Calculated properties

gas-phase negative ion formation via e⁻ + NbF3Cl2 → NbF2Cl2 + F⁻ by B2GP-PLYP-D3(BJ)//ωB97X-D3(BJ) (remark: not checked against measurements) -> reaction threshold energy from thermochemistry at 0 K 1.54 eV
gas-phase dissociative electron attachment e⁻ + IrCp(CO)(PMe3) → IrCp(CO)⁻ + PMe3 by PBE0-D3(BJ)//ωB97X-D3(BJ) (remark: not checked against measurements) -> reaction threshold energy from thermochemistry at 0 K 1.63 eV
electron-induced gas-phase heterolytic cleavage of TiCl3(OSiH3) to TiCl3⁻ and SiH3O⁺ with rearrangement of the cation by ωB97M-V//ωB97X-D3(BJ) (remark: not checked against measurements; unsure, as CCSD(T) disagrees) -> reaction threshold energy from thermochemistry at 0 K 8.45 eV
gas-phase ion-pair formation e⁻ + SnH2(OMe) → SnH(OMe)⁺ + H⁻ + e⁻ by B2GP-PLYP-D3(BJ)//ωB97X-D3(BJ) (remark: not checked against measurements) -> reaction threshold energy from thermochemistry at 0 K 9.39 eV
the gas-phase ion-pair formation e⁻ + MoBr(CO) → Mo(CO)⁺ + Br⁻ + e⁻ by ωB97M-V//ωB97X-D3(BJ) (remark: not checked against measurements) -> reaction threshold energy from thermochemistry at 0 K 7.13 eV
gas-phase dissociative ionization e⁻ + RhCp(py) → Rh(py) + Cp⁺ + 2 e⁻, py: pyridine by B2GP-PLYP-D3(BJ)//ωB97X-D3(BJ) (remark: not checked against measurements) -> reaction threshold energy from thermochemistry at 0 K 12.37 eV
the gas-phase dissociative electron attachment e⁻ + SnH2(iPr) → SnH(iPr)⁻ + H by ωB97M-V//ωB97X-D3(BJ) (remark: not checked against measurements) -> reaction threshold energy from thermochemistry at 0 K 1.02 eV
ionizing electron–TiCl3(NH2) collision producing TiCl3 + NH2⁺ + 2e in the gas phase by B2GP-PLYP-D3(BJ)//ωB97X-D3(BJ) (remark: not checked against measurements) -> reaction threshold energy from thermochemistry at 0 K 14.59 eV
the gas-phase dissociative electron attachment e⁻ + nPrCOOH → CH2C(O)OH⁻ + C2H5, parent molecule: butyric acid by ωB97M-V//ωB97X-D3(BJ) (remark: not checked against measurements) -> reaction threshold energy from thermochemistry at 0 K 1.87 eV
gas-phase ion-pair formation e⁻ + IrCp(CO)(PF3) → IrCp(PF3)⁻ + CO⁺ + e⁻ by PBE0-D3(BJ)//ωB97X-D3(BJ) (remark: not checked against measurements) -> reaction threshold energy from thermochemistry at 0 K 15.45 eV
gas-phase dissociative ionization e⁻ + Hacnac → acnac + H⁺ + 2 e⁻, parent molecule: 4-methylamino-3-penten-2-one, acnac: the neutral radical of the 4-methylamino-3-penten-2-onato ligand by PBE0-D3(BJ)//ωB97X-D3(BJ) -> reaction threshold energy from thermochemistry at 0 K 17.64 eV
gas-phase dissociative electron attachment e⁻ + Hf(tBu)(OMe)3 → Hf(OMe)3⁻ + tBu by ωB97M-V//ωB97X-D3(BJ) (remark: not checked against measurements) -> reaction threshold energy from thermochemistry at 0 K 2.61 eV
dissociative electron attachment to gas-phase Rh(OAc)3 producing Rh(OAc)2⁻ and OAc by B2GP-PLYP-D3(BJ)//ωB97X-D3(BJ) (remark: not checked against measurements) -> reaction threshold energy from thermochemistry at 0 K 1.29 eV
gas-phase negative ion formation via e⁻ + CF3CH2I → CF3CHI + H⁻, parent molecule: 1,1,1-trifluoro-2-iodoethane by B2GP-PLYP-D3(BJ)//ωB97X-D3(BJ) (remark: not checked against measurements) -> reaction threshold energy from thermochemistry at 0 K 3.68 eV
the gas-phase ion-pair formation e⁻ + BH(NH2)2 → B(NH2)2⁺ + H⁻ + e⁻ by ωB97M-V//ωB97X-D3(BJ) (remark: not checked against measurements) -> reaction threshold energy from thermochemistry at 0 K 9.50 eV
dissociative electron attachment to gas-phase SiF4(THF) yielding F and SiF3(THF)⁻ as a loosely bound ion–neutral complex, thf: tetrahydrofuran by PBE0-D3(BJ)//ωB97X-D3(BJ) (remark: not checked against measurements) -> reaction threshold energy from thermochemistry at 0 K 4.32 eV